At the r2SCAN+rVV10 level, an α-PbO2-type TiO2 supercell of 16 formula units with 1 Ti replaced by Pb and another 2 by Ta (most stable of the configurations tested, unstressed) (remark: this method missed its lab check; the rutile cell can't hold a distortion that may lower it; the α-PbO2-type cell is partly reconstructed; these methods wrongly put other TiO2 phases below rutile; the α-PbO2-type cell's phonons weren't tested) shows an energy relative to rutile of -60.8 meV per formula unit. At the G0W0@ωB97X-D3(BJ)//ωB97X-D3(BJ) level, gaseous GeH3(hmds) (name: (bis(trimethylsilyl)amino)germane) (remark: not checked against measurements) shows a BE of occupied level 16 (levels counted from the highest, degeneracies grouped) of 21.9 eV, a BE of occupied level 17 (levels counted from the highest, degeneracies grouped) of 22.6 eV, a BE of occupied level 18 (levels counted from the highest, degeneracies grouped) of 22.9 eV and a BE of occupied level 19 (levels counted from the highest, degeneracies grouped) of 25.1 eV. At the CCSD(T)//ωB97X-D3(BJ) level, the gas-phase dissociative electron attachment e⁻ + Sb(SiMe3)Cl2 → Sb(SiMe3)Cl⁻ + Cl (remark: not checked against measurements) shows a reaction threshold energy from thermochemistry at 0 K of 1.49 eV. At the RPBE//rev-vdW-DF2 level, the reaction Sc(cyclo[CCHCHCHCH])Cp2* → ScCp2* + cyclo[CCHCHCHCH]* on Sc/Si-terminated ScSi(010) (axes c < a < b) (remark: this method puts whole depositions too far uphill; an adsorbate's ring lies on the surface, and has nearly left its metal) shows a surface reaction energy ΔE, each adsorbate in its own cell of -0.25 eV. According to r2SCAN ΔSCF, an O atom (neighbours Ga at 1.81 Å (which has 4 O), Ga at 1.82 Å (4 O), Zn at 2.03 Å (5 O)) in amorphous oxide with a metal composition of In:Ga:Zn = 1:4:1 (pristine, quenched model 3) (remark: not checked against measurements; a learned potential made the glass) has an O 1s core-level binding energy shift relative to the O average in the defect-free film of 0.17 eV. According to RPBE//rev-vdW-DF2, the reaction WH2Cp2(g) + 5 HCHO(g) → W(s) + 5 C2H2(g) + 5 CO(g) + 6 H2(g) (remark: this method missed its lab check, putting depositions too far uphill) has a ZPE-uncorrected reaction energy (electronic energies only) of 10.92 eV, a ΔG_rxn (200 °C, each gas at 1 bar) of 2.64 eV, a ΔG_rxn (300 °C, each gas at 1 bar) of 1.20 eV and a ΔG_rxn (400 °C, each gas at 1 bar) of -0.27 eV. At the optB88-vdW//rev-vdW-DF2 level, MoOCl4 adsorbed on Si-terminated Mo3Si(110) precovered with 5.2 I per nm² (1.35 nm² cell) (remark: the same calculation in rev-vdW-DF2 missed its lab check on clean surfaces) shows a chemisorption or physisorption energy (negative if bound) of -2.46 eV. At the r2SCAN+rVV10 level, Cd-doped wurtzite ZnS with Cd on 41.7% of cation sites (unstressed, disorder represented by a single Zn28Cd20S48 quasirandom cell) shows a mean Z*_⊥(Zn), perpendicular to c of 1.98 e, an average Born effective charge of Zn along the c axis of 2.07 e, a mean Z*_⊥(Cd), perpendicular to c of 2.07 e, an average Born effective charge of Cd along the c axis of 2.17 e, a mean Z*_⊥(S), perpendicular to c of -2.02 e and an average Born effective charge of S along the c axis of -2.11 e. At the r2SCAN+rVV10 level, the band of the Si-Si stretch of Si bonded to three Cl and Si (mixed with the symmetric Si-Cl stretch of Cl bonded to Si; one mode per cell) at the reacting site after the step O-SiMe3* + Si2Cl6 → O-Si(SiCl3)Cl2* + SiMe3Cl (earlier: SiMe3(NMe2) binds at O-H and loses NMe2 as HNMe2; SiCl3 = trichlorosilyl) on α-cristobalite SiO2(101) surface with 4.9 single silanol groups per nm² (computational cell 1.6 nm² in area) (remark: the product may have lower forms) shows an average bond length for the stretching mode of 2.322 Å, a longitudinal interatomic force constant (Cartesian IFC) of the bond of 12.7 eV/Å² and a relative contribution of the named vibration to the band of 41 %. According to RPBE ΔSCF on r2SCAN+rVV10 geometries, a surface Co atom (bonded to 9 Co, and to Br of the adsorbate; 0.1 Å above the adsorbate-free surface's top heavy atom; one of 6 alike) beside reacted Br2 (split into 2 × Br (on Co)) on pristine Co(0001) (adsorption density 1.19 nm⁻²) (remark: its calibration, in a metal, may not carry over; other products may be lower; about the mean of a spin-split line) has a Co 2p3/2 binding energy (referenced to the Fermi level, calibrated to one measured line) of 778.09 eV. At the HSE06 ΔSCF on r2SCAN+rVV10 geometries level, a W atom (in F5W; bonded to 5 F, and to O of the surface) of the adsorbed product of the step O-H* + WF6 → O-WF5* + HF on a-Al2O3 (7.2 OH/nm²) (adsorption density 0.90 nm⁻²) (remark: its lab check passed, but had no case like this; one small patch, and a learned potential made the glass; the surface is metastable, as it has a lower form; its calibration, in a metal, may not carry over; the product may have lower forms; less sure, as electrons probably drifted into a level that the hole pulls down; functionals disagree widely; less sure for a transition metal in a compound) shows a W 4f7/2 binding energy (referenced to the vacuum level of the adsorbate-free surface, calibrated to one measured line) of 43.21 eV. According to ωB97M-V/SMD//B3LYP-D4, aqueous-phase Si-N cleavage by HF + H3PO4 in Si(NH2)(OH)2-NH2 (SiN cluster model) (1 M pre-complexed etchant, +3 explicit H2O, associative route) (remark: this method missed its lab check; ωB97M-V's Si-N barriers are far below those from measured etch rates) has a gas-phase electronic contribution to the activation free energy at 25 °C of 114.3 kJ/mol, a continuum solvation component of the Gibbs free energy barrier at 25 °C of -33.1 kJ/mol, a ZPE correction to the activation free energy at 25 °C of -12.9 kJ/mol, a thermal enthalpy part of the Gibbs energy barrier at 25 °C of 3.0 kJ/mol and a ΔG‡ − ΔH‡ at 25 °C (entropic term, −TΔS‡) of -8.5 kJ/mol. According to r2SCAN+rVV10, one Cs atom on free-standing monolayer 1T-HfSe2 with one Se vacancy in the upper face (at the transition state for passing through) has a height above the mid-plane of the sheet of -1.00 Å, a Bader partial charge of cesium of 0.72 e, a nearest-neighbor Cs–Se distance of 3.08 Å, a nearest-neighbor Cs–Hf distance of 3.79 Å and a deformation energy of the sheet of 4.87 eV. At the r²SCAN level, an O atom (bonded to 3 In; 3.47 Å from the defect) at an O vacancy with one H 2.4 Å away (charge -1; as H on metal; the missing O was bonded to 1 In and 2 Ga; the metals nearest to the vacant site are Ga at 1.3 Å, In at 1.9 Å, Ga at 2.2 Å, Ga at 3.6 Å and In at 3.6 Å) in a-In-Ga-O (cation ratio In:Ga = 1:1) (remark: such values missed their lab check; a learned potential made the glass; metals trap two of the electrons, and in HSE06 such forms are almost never as stable as charge +1) shows a ¹⁷O quadrupole coupling C_Q (eQV_zz/h) of 5.10 MHz and a η_Q of 0.37. According to LC-ωPBE-D3(BJ)/SMD//B3LYP-D4, aqueous Sn-O scission with HF2⁻ as the etching species (Sn(OH)-OSnOH cluster for SnO) (plus 3 explicit H2O, etchant conc. 1 M, route beginning with attachment of the incoming group to the metal) (remark: this method missed its lab check; rough, as its top isn't a saddle; the metal has fewer neighbors than in many solids, so may react far more easily than its film; the metal may hold too few waters; ωB97M-V's barriers on metals are below measured ones; forms with a further bridge, which can be much lower, were left out) has a Gibbs energy of activation at 25 °C taken as the largest increase from the reactants or any preceding minimum of 21.8 kJ/mol and a lg(k/s⁻¹) per bond from Eyring theory at 25 °C and c(etchant) = 1 mol/L of 9.0. At the rev-vdW-DF2 level, an ordered monolayer of the carboxylic acid C9H18O2 (R-COOH → RCOO* + H*, R = octyl, H* on a surface anion) on bare wurtzite ZnO(10-10) (grafting density 4.47 molecules/nm², 3 per simulation cell) (remark: this kind of calculation missed its lab check; such changes were mostly too negative) shows a work function shift ΔΦ on coating (vacuum-level step, excluding band bending) of -0.68 eV.